First-principles data

When the complex formed by a boron-for-beryllium substitution and a boron-for-beryllium substitution in wurtzite BeO (q = 0, point group C1) is calculated with HSE06 at r²SCAN's lattice, the defect bond length d_B-O (shortest) is 1.405 angstrom and the mean bond length d_B–O over 2 bonds of the defect B whose shortest bond to O is the longer of the two is 1.505 angstrom.